Q: What does r²SCAN give for AlPt6Y2 (C2/m, no. 12) ((001) biaxial strain, ε∥ = +1.5%, ε⊥ = 0)?
A: The computed bandgap energy is 0.0 eV.

Task: estimate the rVV10 result for C2HCl5 (Pnma, no. 62) (+0.8% [001] uniaxial strain).
Answer: direction-averaged hole mass mh (harmonic mean) 3.149 m_0, E_strain 0.036 meV per atom and applied uniaxial stress (σ > 0 for tension) 0.055 GPa

Q: What does r2SCAN+rVV10 give for BaSr2RhO5 (Immm) (remark: doubtful: the average over energy may be far from the value at the Fermi level itself, and can even change the other way)?
A: The density of states N(E) averaged over approximately EF ± 0.2 eV is 0.420 states/eV per atom.

Task: estimate the TM result for ZnAsP (P3m1, no. 156).
Answer: V/N 17 Å³/atom

Q: What does HSE06 give for In2Ba3O6 (I4/mmm, no. 139) ((001) biaxial strain, ε = -0.8%) (remark: doubtful)?
A: The 589 nm reflectivity is 11.63 %.

Q: What does r2SCAN+rVV10 give for AlNi12P3 (P4/mmm, no. 123) ((100) biaxial strain, ε∥ = +1.6%, ε⊥ = 0)?
A: The density of states N(E) averaged over approximately EF ± 0.4 eV is 0.771 states/eV per atom.

Task: estimate the HSE06 result for FeScSrBaO6 (F-43m, no. 216).
Answer: largest atomic spin magnetic moment 2.786 μB

Task: estimate the optPBE-vdW result for Zn11Mn3 (Immm, no. 71) ((001) biaxial strain, ε = -3%).
Answer: net magnetization 0.5 μB/atom

Q: What does r²SCAN give for ordered Ba0.25Sr0.75O2 (Fmmm, no. 69) (-3% uniaxial deformation along [001], cell otherwise fixed)?
A: The E_strain is 10.81 meV per atom and the applied uniaxial stress (σ > 0 for tension) is -7.283 GPa.

Task: estimate the PBEsol result for GaFe5 (P-3m1, no. 164).
Answer: V/N 11 Å³/atom

Task: estimate the r²SCAN result for Re5Si (Cmmm, no. 65) (remark: without LO-TO splitting).
Answer: highest Γ-point phonon frequency 283 1/cm

Q: What does r2SCAN+D3(BJ) give for PtZrSSe3 (Pm, no. 6)?
A: The direction-averaged hole mass mh (harmonic mean) is 0.523 m_0, the G_VRH is 23.33 GPa, the Hill Young's modulus EH is 58.40 GPa and the νH is 0.252.

Task: estimate the r²SCAN result for VTaGe (Imma, no. 74) (-0.8% [100] uniaxial strain).
Answer: density of states N(E) averaged over approximately EF ± 0.2 eV 0.651 states/eV per atom, E_strain 0.810 meV per atom and applied uniaxial stress (σ > 0 for tension) -2.038 GPa

Task: estimate the PBEsol+DMFT result for Ga3Co8Fe4Si (Pm-3m, no. 221).
Answer: largest screened d-shell local moment in the paramagnetic phase 2.633 μB and maximum instantaneous local moment of a d shell 2.822 μB

Task: estimate the PET-OMat-S (machine-learned potential) result for rock salt lead telluride (Fm-3m, no. 225) (sheared by +3.6% between the [110] and [001] axes).
Answer: E_strain 1.379 meV per atom and σ_shear 0.344 GPa

Q: What does r²SCAN give for ZrSeTe (I2_12_12_1, no. 24) (+1% [010] uniaxial strain)?
A: The 50th-percentile optical transition energy is 3.833 eV.